Simulation summary

Formula & Symmetry & Method & Result & experiment \\
\hline
Ag$_{2}$HgS$_{2}$ & C2/m, no. 12 & r²SCAN+D4 & calculated density 7.56 g/cc; energy relative to the most stable decomposition products 17 meV/atom & Ag2HgS2 (imiterite, P21/c): density 7.846 g/cm³ (calculated from cell, X-ray) \\
MgTi$_{2}$TaN$_{5}$ & Cm, no. 8 & r²SCAN+rVV10 & calculated density 6.15 g/cc; energy relative to the most stable decomposition products 77 meV/atom; E$_{coh}$ 6.37 eV atom⁻¹ & - \\
Cs$_{2}$MgSnTe$_{4}$ & I$\bar{4}$2m, no. 121 & r²SCAN+rVV10 & calculated density 4.93 g/cc; E$_{coh}$ 3.06 eV atom⁻¹ & - \\
Nb$_{2}$VO$_{6}$ & P4$_{2}$/mnm, no. 136 & r²SCAN+rVV10 & calculated density 5.41 g/cc; energy relative to the most stable decomposition products -12 meV/atom; E$_{coh}$ 6.82 eV atom⁻¹ & - \\
KTl$_{2}$AlF$_{6}$ & Fm$\bar{3}$m, no. 225 & r2SCAN & calculated density 6.03 g/cc; energy relative to the most stable decomposition products -6 meV/atom; E$_{coh}$ 4.36 eV atom⁻¹ & - \\
ScNiAl & P4$_{1}$22, no. 91 & r2SCAN & calculated density 4.71 g/cc; energy relative to the most stable decomposition products 11 meV/atom; E$_{coh}$ 4.72 eV atom⁻¹; density of states at the Fermi level 0.65 per eV per atom & - \\
Cs$_{2}$KBiCl$_{6}$ & P4$_{2}$/m, no. 84 & r²SCAN+rVV10 & calculated density 3.81 g/cc; energy relative to the most stable decomposition products 7 meV/atom; E$_{coh}$ 3.25 eV atom⁻¹ & - \\
Ni5O8 & R-3m & PBE+U & calculated density 4.95 g/cc & - \\
Na4CoO3 & Cc & r2SCAN & calculated density 2.87 g/cc; energy relative to the most stable decomposition products -1 meV/atom; E$_{coh}$ 3.58 eV atom⁻¹ & - \\
LaBi$_{2}$I$_{5}$ & P2$_{1}$/m, no. 11 & r²SCAN+rVV10 & calculated density 6.09 g/cc; energy relative to the most stable decomposition products 25 meV/atom; E$_{coh}$ 3.11 eV atom⁻¹ & - \\
KHg$_{3}$ & Pm$\bar{3}$n, no. 223 & r2SCAN & calculated density 8.91 g/cc; energy relative to the most stable decomposition products 79 meV/atom; E$_{coh}$ 0.74 eV atom⁻¹; density of states at the Fermi level 0.59 per eV per atom & - \\
ZrMn6Sn2Ge2As2 & P6/mmm & r2SCAN & calculated density 7.32 g/cc; energy relative to the most stable decomposition products 163 meV/atom; E$_{coh}$ 3.68 eV atom⁻¹; density of states at the Fermi level 0.55 per eV per atom & - \\
CeScSb & I4/mmm, no. 139 & r2SCAN & calculated density 6.00 g/cc; E$_{coh}$ 4.50 eV atom⁻¹ & - \\
W$_{6}$FeP$_{2}$ & P$\bar{4}$m2, no. 115 & r2SCAN & calculated density 15.31 g/cc; energy relative to the most stable decomposition products 67 meV/atom; E$_{coh}$ 6.71 eV atom⁻¹; density of states at the Fermi level 0.46 per eV per atom & - \\
KInS2 & R-3m & r²SCAN+rVV10 & calculated density 3.83 g/cc; energy relative to the most stable decomposition products 10 meV/atom; E$_{coh}$ 3.58 eV atom⁻¹ & - \\
KRh2P2 & I4/mmm & r2SCAN & calculated density 5.09 g/cc; E$_{coh}$ 4.55 eV atom⁻¹; density of states at the Fermi level 0.27 per eV per atom & - \\